At the ωB97M-V/C-PCM//B3LYP-D4 level, the aqueous cleavage of the Si-C bond of Si(OH)-CH2 at a corner of the cage Si4(CH2)6, whose other corners bear H (a cluster model of SiC) by water (3 further explicit waters, in pure water, dissociative path) (remark: this method missed its lab check; the change with temperature is unreliable) shows a log₁₀(k_TST/s⁻¹) per bond (pure H₂O, 80 °C) of -20.6 and a log₁₀(k_TST/s⁻¹) per bond (pure H₂O, 160 °C) of -16.1.
At the r2SCAN-D4/SMD//B3LYP-D4 level, HF2⁻ attack on a SiH2(GeH3)-GeH3 cluster representing SiGe with Si–Ge bond rupture in aqueous medium (2 further explicit waters, etchant at 1 mol/L, associative path) (remark: this method missed its lab check; the change with temperature is unreliable; ωB97M-V's barriers for Ge and SiGe are far above those from measured etch rates) shows a per-bond log10 TST rate (rate in s⁻¹) for 1 M etchant at T = 80 °C of -0.4.
At the LC-ωPBE-D3(BJ)/SMD//B3LYP-D4 level, the reaction Si(SiH3)(OH)2-SiH3 + F⁻ (Si-Si cleavage, aqueous, Si cluster model) (4 further explicit waters, etchant at 1 mol/L, associative path) (remark: this method missed its lab check; the change with temperature is unreliable) shows a per-bond log10 TST rate (rate in s⁻¹) for 1 M etchant at T = 80 °C of 2.5.
At the DLPNO-CCSD(T)/CBS//B3LYP-D4 plus ωB97M-V/SMD solvation level, Si-Si bond scission of SiH3-SiH3 by water in aqueous solution (silicon cluster model) (6 further explicit waters, in pure water, associative path) (remark: this method missed its lab check; the change with temperature is unreliable) shows a log₁₀(k_TST/s⁻¹) per bond (pure H₂O, 80 °C) of -8.6 and a log₁₀(k_TST/s⁻¹) per bond (pure H₂O, 160 °C) of -6.1.
At the PBE0-D3(BJ)/SMD//B3LYP-D4 level, the aqueous oxidation of the Ge-Ge bond of GeH2(GeH3)-GeH3 (a cluster model of germanium) by H2O2 (no further explicit waters, etchant at 1 mol/L, one-step oxidation) (remark: this method missed its lab check; the change with temperature is unreliable; a closed shell was kept, though an open one is lower; B3LYP-D4 and ωB97M-V disagree, so the saddle may be misplaced; ωB97M-V's barriers for Ge and SiGe are far above those from measured etch rates) shows a per-bond log10 TST rate (rate in s⁻¹) for 1 M etchant at T = 80 °C of -11.5.
At the ωB97M-V/C-PCM//B3LYP-D4 level, HF-induced splitting of InCl2(H2O)-OIn(OH)2(H2O) (In2O3 model cluster) at its In–O bond under aqueous conditions (3 further explicit waters, etchant at 1 mol/L, a path on which the metal first binds the new group) (remark: this method missed its lab check; the change with temperature is unreliable; the metal has fewer neighbors than in many solids, so may react far more easily than its film; the metal may hold too few waters; ωB97M-V's barriers on metals are below measured ones; forms with a further bridge, which can be much lower, were left out) shows a per-bond log10 TST rate (rate in s⁻¹) for 1 M etchant at T = 80 °C of 6.8.
At the ωB97M-V/SMD//B3LYP-D4 level, aqueous-phase oxidative attack of H2O2 on the Ge–Ge bond of a Ge(GeH3)2(OH)-GeH3 cluster representing germanium (3 further explicit waters, etchant at 1 mol/L, one-step oxidation) (remark: this method missed its lab check; the change with temperature is unreliable; ωB97M-V's barriers for Ge and SiGe are far above those from measured etch rates) shows a per-bond log10 TST rate (rate in s⁻¹) for 1 M etchant at T = 80 °C of -11.0.
According to LC-ωPBE-D3(BJ)/SMD//B3LYP-D4, the aqueous cleavage of the Ga-O bond of Ga(OH)F(H2O)-OGa(OH)2(H2O) (a cluster model of Ga2O3) by HCl (3 further explicit waters, etchant at 1 mol/L, its parts already together, a path on which the metal first binds the new group) (remark: this method missed its lab check; the change with temperature is unreliable; the metal has fewer neighbors than in many solids, so may react far more easily than its film; the metal may hold too few waters; ωB97M-V's barriers on metals are below measured ones; forms with a further bridge, which can be much lower, were left out) has a base-10 logarithm of the per-bond Eyring rate in s⁻¹ at 80 °C and a pre-associated etchant concentration of 1 mol L⁻¹ of 5.6.
According to LC-ωPBE-D3(BJ)/SMD//B3LYP-D4, the aqueous cleavage of the Sc-N bond of Sc(OH)F(H2O)-NHSc(OH)2(H2O) (a cluster model of ScN) by F⁻ (3 further explicit waters, etchant at 1 mol/L, a path on which the metal first binds the new group) (remark: this method missed its lab check; the change with temperature is unreliable; the metal has fewer neighbors than in many solids, so may react far more easily than its film; the metal may hold too few waters; ωB97M-V's barriers on metals are below measured ones; forms with a further bridge, which can be much lower, were left out) has a per-bond log10 TST rate (rate in s⁻¹) for 1 M etchant at T = 80 °C of 5.7.
According to r2SCAN-D4/SMD//B3LYP-D4, Si–Br bond scission by HF2⁻(aq) in the Si(SiH3)3–Br cluster representing a halogen-etched Si surface (no further explicit waters, etchant at 1 mol/L, associative path) (remark: this method missed its lab check; the change with temperature is unreliable; rough, as its top isn't a saddle; with so few waters the barrier may be far off) has a per-bond log10 TST rate (rate in s⁻¹) for 1 M etchant at T = 80 °C of 8.6.
According to r2SCAN-D4/SMD//B3LYP-D4, Si–Sb bond rupture of SiF3–SbH2, a Si:Sb cluster model, by water-solvated OH⁻ (3 further explicit waters, etchant at 1 mol/L, associative path) (remark: this method missed its lab check; the change with temperature is unreliable) has a per-bond log10 TST rate (rate in s⁻¹) for 1 M etchant at T = 80 °C of 6.5.
At the LC-ωPBE-D3(BJ)/SMD//B3LYP-D4 level, the aqueous oxidation of the Si-Ge bond of SiH(OH)2-GeH3 (a cluster model of SiGe) by H2O2 with HF (3 further explicit waters, etchant at 1 mol/L, its parts already together, multistep oxidation) (remark: this method missed its lab check; the change with temperature is unreliable; ωB97M-V's barriers for Ge and SiGe are far above those from measured etch rates) shows a base-10 logarithm of the per-bond Eyring rate in s⁻¹ at 80 °C and a pre-associated etchant concentration of 1 mol L⁻¹ of -3.6.